DFT results

Formula	System	Functional	Remark	Result
Si vacancy near the interface of SiO2 on Si(001) under 1.5% biaxial compression	depth 7.7 Å in Si (interface 1), site coordinated by 4 Si	r²SCAN	one site in one model; one charge is only metastable; the same calculation in HSE06 missed its lab check	ε(+2/+1) − E$_{VBM}$, Si -0.42 eV; ε(+1/0) − E$_{VBM}$, Si -0.18 eV; ε(-1/-2) − E$_{VBM}$, Si 0.64 eV
interstitial H near the interface of HfO2/SiO2 on Si(110)	1.7 Å into the amorphous HfO2 from interface 3, the second interface of SiO2 with HfO2, bonded to 1 O at charge +1, bonded to 2 Hf at charge -1	HISS	one site in one model; one charge is only metastable; the same calculation in HSE06 missed its lab check	ε(+1/0) − E$_{VBM}$, Si 3.83 eV; ε(+1/-1) − E$_{VBM}$, Si 1.70 eV; ε(0/-1) − E$_{VBM}$, Si -0.44 eV
missing Si atom close to the Si$_4$O$_5$N$_2$/Si(001) heterointerface	depth 5.0 Å in Si (interface 2), site coordinated by 4 Si	r²SCAN	one site in one model; one charge is only metastable; the defect moves or rebonds away from this site; the carrier is trapped on other atoms nearby; the same calculation in HSE06 missed its lab check	ε(-1/-2) − E$_{VBM}$, Si 1.23 eV